When trigonal CuLi2Br3 (space group P-3m1, #164) is calculated with PW91, the calculated band gap is 2.1 eV.
When CaCuS2 (space group P4/mmm) is calculated with r2SCAN meta-GGA, the volume is 20 Å³ per atom.